r2SCAN+U gives PrMnO4 [I4_1/amd] a modulus of elasticity in shear of 38 GPa and a Young's modulus of 103 GPa.
r2SCAN meta-GGA predicts that HfTi2N [Cmmm] has a modulus of elasticity in shear of 102 GPa and a Young's modulus of 251 GPa.
r2SCAN+rVV10 predicts that K2CuP [Cmcm] has a modulus of elasticity in shear of 13 GPa and a Young's modulus of 34 GPa.
r2SCAN+U predicts that V25O32 [P1] has a modulus of elasticity in shear of 88 GPa and a Young's modulus of 227 GPa.